Calculated properties

r²SCAN+rVV10 run on AgZn2InSe4 (space group No. 186) finished: formation energy = -0.63 eV atom⁻¹
r²SCAN+rVV10 run on Sn3NbTe5 (space group No. 143) finished: formation energy = -0.33 eV atom⁻¹
DFT (r2SCAN) run on Fe18C5 (space group P312) finished: formation energy = 0.16 eV atom⁻¹
r²SCAN+rVV10 run on Sc2Si5Sb3 (space group Cmcm) finished: formation energy = -0.35 eV atom⁻¹
r²SCAN+rVV10 run on Cu2Ni3S4 (space group No. 160) finished: formation energy = -0.33 eV atom⁻¹
r²SCAN+rVV10 run on ArYF3 (space group P21), no spin finished: formation energy = -3.45 eV atom⁻¹
hybrid DFT (HSE06) run on AlOF (space group No. 62) finished: formation energy = -3.33 eV atom⁻¹
DFT (r2SCAN) run on CaSc2Si2 (space group No. 136) finished: formation energy = -0.61 eV atom⁻¹
DFT (r2SCAN) run on La2PtO5 (space group P-1) finished: formation energy = -2.54 eV atom⁻¹
r²SCAN+rVV10 run on CuAuO(SeO3) (space group No. 2) finished: formation energy = -0.57 eV atom⁻¹
DFT (r2SCAN) run on Co2Ga (space group No. 139) finished: formation energy = -0.07 eV atom⁻¹
DFT (r2SCAN) run on BaIr2O5 (space group P-1) finished: formation energy = -1.44 eV atom⁻¹
DFT (r2SCAN) run on Sr2ScRuO6 (space group No. 14) finished: formation energy = -2.77 eV atom⁻¹
r²SCAN+U run on TaWO5 (space group Pba2) finished: formation energy = -2.62 eV atom⁻¹
r²SCAN+U run on ZrV2O4 (space group No. 227) finished: formation energy = -2.77 eV atom⁻¹
DFT (r2SCAN) run on YFe4Al8 (space group I4/mmm) finished: formation energy = -0.38 eV atom⁻¹
r²SCAN+U run on SrZnNiO3 (space group Pmmn) finished: formation energy = -1.95 eV atom⁻¹
r²SCAN+rVV10 run on Hg3Cd4Te6I2 (space group No. 156) finished: formation energy = -0.39 eV atom⁻¹
r²SCAN+rVV10 run on Zr2S5 (space group No. 12) finished: formation energy = -1.57 eV atom⁻¹
DFT (r2SCAN) run on FeCoGe2 (space group No. 160) finished: formation energy = -0.03 eV atom⁻¹
r²SCAN+U run on beta-Rh2O3, spin polarization neglected finished: formation energy = -0.98 eV atom⁻¹; vs lab value: Rh2O3 (phase not stated): formation enthalpy -91.5 kcal/mol (298 K)
optB86b-vdW run on AgBiO2 (space group P21/m) finished: formation energy = -0.87 eV atom⁻¹
DFT (r2SCAN) run on MgAl2TiO6 (space group No. 186) finished: formation energy = -3.27 eV atom⁻¹
DFT (r2SCAN) run on Mg2Zn2SiN4 (space group No. 2), spin polarization neglected finished: formation energy = -0.66 eV atom⁻¹